Calculated properties

Formula & Space group & Functional & Remark & Highest-frequency Γ mode without LO–TO splitting [cm-1] \\
\hline
tetragonal ruthenium diselenide (RuSe2) & P42/mnm & r2SCAN & without LO-TO splitting & 284 \\